Simulation summary

Crystal; System; Theory; Remark; Mean cation Bader charge in cation plane 1 [e]; Mean cation Bader charge in cation plane 2 [e]; Mean cation Bader charge in cation plane 3 [e]; Mean cation Bader charge in cation plane 4 [e]; Mean cation Bader charge in cation plane 5 [e]; Mean cation Bader charge in cation plane 6 [e]
a shorted capacitor of polar (Pca21) Hf0.5Zr0.5O2 (001) between Mo(110) electrodes; 8 cation planes thick, ordered alloy, bcc Mo strained to fit the film, abrupt single-domain model, polarization counted from cubic fluorite, polarized from bottom to top, with one added H atom between cation planes 6 and 7 from the bottom, one per 79 Å², neutral cell, planes counted from the interface that the polarization points away from; r2SCAN+rVV10; not checked against measurements; 2.44; 2.67; 2.67; 2.67; 2.67; 2.67